With HSE06, we obtain for InHgCuTe3 (C2221, No. 20) (carriers: holes) a hole mass in HSE06, in the lightest direction of 0.43 mₑ, a hole mass in HSE06, in the heaviest direction of 0.47 mₑ, an assured density-of-states mass of the holes in HSE06 of 0.37 mₑ, a complexity factor of the holes in HSE06 of 0.8, an assured complexity factor of the holes in HSE06 of 0.8 and a least vertical distance from the holes' band to the next, near its edge, in HSE06 of 0.05 eV.
With HSE06, we obtain for Sc2TeSe2 (Fddd, No. 70) (carriers: holes) a hole mass in HSE06, in the lightest direction of 0.18 mₑ, a hole mass in HSE06, in the heaviest direction of 0.59 mₑ, an assured density-of-states mass of the holes in HSE06 of 0.32 mₑ, a complexity factor of the holes in HSE06 of 1.1, an assured complexity factor of the holes in HSE06 of 1.1 and a least vertical distance from the holes' band to the next, near its edge, in HSE06 of 0.32 eV.
Calculations on HgAg2SiTe4 (I-4, No. 82) (carriers: holes) with HSE06 yield a hole mass in HSE06, in the lightest direction of 0.47 mₑ, a hole mass in HSE06, in the heaviest direction of 0.55 mₑ, an assured density-of-states mass of the holes in HSE06 of 0.82 mₑ, a complexity factor of the holes in HSE06 of 2.0, an assured complexity factor of the holes in HSE06 of 2.0 and a least vertical distance from the holes' band to the next, near its edge, in HSE06 of 0.00 eV.
With HSE06, we obtain for SnBeAg2Te4 (I-4, No. 82) (carriers: holes) a hole mass in HSE06, in the lightest direction of 0.41 mₑ, a hole mass in HSE06, in the heaviest direction of 0.53 mₑ, an assured density-of-states mass of the holes in HSE06 of 0.53 mₑ, a complexity factor of the holes in HSE06 of 1.2, an assured complexity factor of the holes in HSE06 of 1.2 and a least vertical distance from the holes' band to the next, near its edge, in HSE06 of 0.00 eV.
Calculations on sulvanite-type copper tantalum sulfide (carriers: holes) with HSE06 yield a hole mass in HSE06, in the lightest direction of 1.02 mₑ, a hole mass in HSE06, in the heaviest direction of 1.02 mₑ, an assured density-of-states mass of the holes in HSE06 of 1.27 mₑ, a complexity factor of the holes in HSE06 of 1.4, an assured complexity factor of the holes in HSE06 of 1.4 and a least vertical distance from the holes' band to the next, near its edge, in HSE06 of 0.04 eV.
With HSE06, we obtain for 2H-WS2 (P63/mmc) (carriers: holes) a hole mass in HSE06, in the lightest direction of 0.59 mₑ, a hole mass in HSE06, in the heaviest direction of 0.71 mₑ, an assured density-of-states mass of the holes in HSE06 of 0.62 mₑ, a complexity factor of the holes in HSE06 of 1.0, an assured complexity factor of the holes in HSE06 of 1.0 and a least vertical distance from the holes' band to the next, near its edge, in HSE06 of 0.68 eV.
With HSE06, we obtain for GeSiTe3 (P21/c, No. 14) (carriers: holes) a hole mass in HSE06, in the lightest direction of 0.65 mₑ, a hole mass in HSE06, in the heaviest direction of 3.21 mₑ, an assured density-of-states mass of the holes in HSE06 of 2.70 mₑ, a complexity factor of the holes in HSE06 of 3.9, an assured complexity factor of the holes in HSE06 of 3.5 and a least vertical distance from the holes' band to the next, near its edge, in HSE06 of 0.05 eV.
Calculations on MgBa2AsP (C2/m, No. 12) (carriers: holes) with HSE06 yield a hole mass in HSE06, in the lightest direction of 0.40 mₑ, a hole mass in HSE06, in the heaviest direction of 1.21 mₑ, an assured density-of-states mass of the holes in HSE06 of 0.54 mₑ, a complexity factor of the holes in HSE06 of 1.1, an assured complexity factor of the holes in HSE06 of 1.0 and a least vertical distance from the holes' band to the next, near its edge, in HSE06 of 0.18 eV.
With HSE06, we obtain for MgAg2GeO4 (Pc, No. 7) (carriers: holes) a hole mass in HSE06, in the lightest direction of 4.71 mₑ, a hole mass in HSE06, in the heaviest direction of 12.08 mₑ, an assured density-of-states mass of the holes in HSE06 of 5.65 mₑ, a complexity factor of the holes in HSE06 of 1.3, an assured complexity factor of the holes in HSE06 of 1.3 and a least vertical distance from the holes' band to the next, near its edge, in HSE06 of 0.02 eV.
With HSE06, we obtain for BiAl27P26 (F-43m, No. 216) (carriers: holes) a hole mass in HSE06, in the lightest direction of 0.71 mₑ, a hole mass in HSE06, in the heaviest direction of 0.71 mₑ, an assured density-of-states mass of the holes in HSE06 of 1.05 mₑ, a complexity factor of the holes in HSE06 of 1.8, an assured complexity factor of the holes in HSE06 of 1.8 and a least vertical distance from the holes' band to the next, near its edge, in HSE06 of 0.00 eV.
With HSE06, we obtain for InMg2CuSe4 (Pmn21, No. 31) (carriers: holes) a hole mass in HSE06, in the lightest direction of 1.02 mₑ, a hole mass in HSE06, in the heaviest direction of 1.83 mₑ, an assured density-of-states mass of the holes in HSE06 of 1.38 mₑ, a complexity factor of the holes in HSE06 of 0.9, an assured complexity factor of the holes in HSE06 of 0.9 and a least vertical distance from the holes' band to the next, near its edge, in HSE06 of 0.02 eV.